DFT results

| Crystal | Space group | System | Theory | Remark | Result |
|---|---|---|---|---|---|
| wurtzite AlN | - | Al vacancy (V_{Al}), charge -2, spin 1/2, about Cs symmetry, nucleus: Al with 4 N at 1.88 to 1.90 Å, 4.62 Å from the atom with the most spin, mean of 2 alike | r2SCAN on HSE06 geometries | the isotropic part lacks core polarization | isotropic ²⁷Al hyperfine coupling a 0.99 MHz; axial ²⁷Al hyperfine coupling b (A∥ = a + 2b) 1.14 MHz |
| isolated system of one neutral potassium atom and one neutral osmium atom | - | lowest electronic state found, head-on collision, by centre-of-mass energy | scalar-relativistic Hartree-Fock | not checked against measurements | distance of closest approach (at 300 eV) 0.848 Å; distance of closest approach (at 1000 eV) 0.614 Å; distance of closest approach (at 3000 eV) 0.4342 Å |
| originally adsorbate-free amorphous InGaZnO4 following oxygen-to-fluorine exchange (6.0 O removed per nm², 2 F added per O removed) | - | 1.16 nm² cell | r2SCAN+rVV10 | one patch of a glass that a learned potential made | shift of the vacuum level from the unmodified surface (against the potential deep in the slab) 0.29 eV |
| wurtzite GaN alloyed with Y at 8.33% of the cation sites | - | stress-free, one quasi-random Ga44Y4N48 cell, lowest unconstrained path found for polarization reversal in 48 formula units | HSE06 on r2SCAN+rVV10 geometries | not checked against measurements | switching barrier 92.5 meV per formula unit |
| C40 TaSi2 | P6222 | - | PBEsol + Boltzmann transport | the same calculation in r2SCAN missed its lab check | phonon-limited resistivity at 673 K (along a) 100 μΩ cm; phonon-limited resistivity at 673 K (along c) 56.8 μΩ cm; phonon-limited resistivity at 673 K (averaged over directions) 79.8 μΩ cm |
| H_i in a-In-Zn-O (In:Zn = 1:2) | - | mean over sites | HSE06 (relaxed in HSE06) + transition-state theory with r2SCAN prefactors | a learned potential made the glass; not checked against measurements | log10 of the lowest-barrier hop's rate per second (charge +1, the proton moves to another O, at 100 °C) 3.5; log10 of the lowest-barrier hop's rate per second (charge +1, the proton moves to another O, at 250 °C) 6.3; log10 of the lowest-barrier hop's rate per second (charge +1, the proton moves to another O, at 400 °C) 7.9 |
| 4H-SiC | - | C–C defect pair (C_{i}–C_{Si}), 4H polytype, charge +1, Cs symmetry, local vibrational mode: the 2nd highest of 7 | DFT-r2SCAN | - | share of the mode's kinetic energy (on the other of the defect's two C) 0.56; share of the mode's kinetic energy (on a C 1.48 Å from the defect's C, the higher in share of 2 such) 0.22; share of the mode's kinetic energy (on a C 1.48 Å from the defect's C, the lower in share of 2 such) 0.17; angle of the motion from the c axis (for the other of the defect's two C) 30 degrees |
| wurtzite ZnO | P63mc | Ga on Zn's site next to a vacancy of Zn, charge -1, atom: O with 1 Ga at 1.81 Å and 2 Zn at 1.92 to 1.93 Å, 1.8 Å from the defect | DFT-r2SCAN | - | Bader charge of O (ground state) -1.26 e; change in the Bader charge of O (from the perfect crystal) 0.01 e |
| interstitial Mg in amorphous Ru37Ta37N26 | - | relaxed from the largest voids, mean over sites | DFT-r2SCAN | not checked against measurements; a learned potential made the glass | solution energy (against bulk Mg) 0.46 eV |
| HCl on amorphous HfO2 with 6.7 OH/nm² | - | coverage 0.84 per nm², intact | r2SCAN+rVV10 | one small patch, and a learned potential made the glass; at best metastable, as a reacted form is lower in r2SCAN+rVV10 | net Bader charge on the adsorbate -0.09 e; vacuum level shift on adsorption 0.68 eV |
| MoS2 | - | lattice S atom given an initial recoil energy, 2H polytype, bonded to 3 Mo, 150-atom cell at 0 K, at r2SCAN+rVV10's lattice, kicked about 3° off [000-1], 128° from pointing at a bonded neighbour, on a line that passes 0.2 Å from the Mo atom 4.7 Å ahead, one trajectory after a recoil of 8.29 eV | r2SCAN molecular dynamics | - | number of atoms left out of place (interstitial, shifted or on another element's site) 2; number of atoms that took a like atom's site 0.00; final distance of the struck atom from its site 2.2 Å |
| surface-fluorinated rutile SnO2(110) with F in terminal (4.7 nm⁻²) and bridging (4.7 nm⁻²) sites, plus 2 F in place of each of 4.7 O atoms per nm² | - | reaction O(surface) + 2 HF(g) → 2 F(surface) + H2O(g), 1.29 nm² cell | r2SCAN+rVV10 | not checked against measurements; a rebuilt layer, which a real surface needn't reach; sensitive to the slab's thickness | mean reaction energy (from zero up to this coverage) -0.33 eV; mean reaction energy (from 3.1 per nm² up to this coverage) -0.20 eV |
| an extra Ru atom in amorphous Si4O5N2 | - | charge +1, Fermi level at mid-gap, mean over cells' lowest sites | DFT-r2SCAN | not checked against measurements; a learned potential made the glass | solution energy (against bulk Ru) 3.52 eV; solution energy (against a free Ru atom) -2.75 eV |
| diamond cubic Si | Fd-3m | B on Si's site next to interstitial Co, in its lowest form at each charge | DFT-r2SCAN | - | lowest principal value of the elastic dipole (positive if it expands the crystal) (charge 0) -10.9 eV; middle principal value of the elastic dipole (positive if it expands the crystal) (charge 0) -7.6 eV; highest principal value of the elastic dipole (positive if it expands the crystal) (charge 0) -7.6 eV |
| gas-phase abstraction Rh(acac)(cod) + OH → Rh(CH3C(O)CHC(CH2)O)(cod) + H2O | - | acac: acetylacetonate, cod: 1,5-cyclooctadiene | ωB97X-D3(BJ) | - | Hirshfeld charge on the Rh in the first product 0.34 e; O-H distance (new bond in the second product) 0.96 Å; O-H Mayer bond order (new bond in the second product) 1.00; Hirshfeld charge on the O in the second product -0.33 e |
| the reaction CHCC* → CHC* + C* on Ru(10-11) | - | - | harmonic transition-state theory on optB88-vdW//rev-vdW-DF2 | the same calculation in rev-vdW-DF2 missed its lab check on barriers | log10 of the forward rate constant in s⁻¹ (200 °C) 2.4; log10 of the forward rate constant in s⁻¹ (300 °C) 4.3; log10 of the forward rate constant in s⁻¹ (400 °C) 5.6; log10 of the backward rate constant in s⁻¹ (300 °C, per site at unit coverages) -2.5 |